HF with TFA additive at 120 °C, 20000 Pa
functional: our DFT code (PBE-D3)
remark: the pressure is the additive's, beside 1,000 Pa of HF
helper's saddle energy on nitride: -0.64 eV
helper's share of the nitride's rate: 1
helper's saddle energy on oxide: 0.03 eV
log10 of the nitride's etch rate in nm/min: 2.79
log10 of the selectivity for nitride: 8.24

HF + O=C(O)C(Cl)(Cl)Cl (250 °C, 3000 Pa)
functional: PySCF (B3LYP, small basis)
remark: the pressure is the additive's, beside 1,000 Pa of HF
helper's saddle energy on nitride: -0.42 eV
helper's share of the nitride's rate: 0.33
helper's saddle energy on oxide: 0.03 eV
log10 of the nitride's etch rate in nm/min: -2.03
log10 of the selectivity for nitride: 1.96